Simulation summary

compound & symmetry & system & functional & density of states within about 0.2 eV of the Fermi level [states/eV per atom] \\
\hline
Cu(001) & - & film thickness 16.3 Å & PBE & 0.313 \\
PdAl2 & Fm-3m & (111) surface, 13.7 Å film & PBE & 0.409 \\